DFT results

[DFT-LDA] Cd2SbI (space group I-42d): electron effective mass = 0.06 m_e